Simulation summary

Task: estimate the rev-vdW-DF2 result for solid V(S2CNEt2)2O (molecular solid, space group: P21/c, formula units per primitive cell: 4).
Answer: mean V-O bond length 1.611 Å, mean V-S bond length 2.405 Å, shortest intermolecular H-H contact 2.03 Å, shortest intermolecular S-H contact 2.77 Å, shortest intermolecular O-H contact 2.43 Å and shortest intermolecular V-C contact 4.11 Å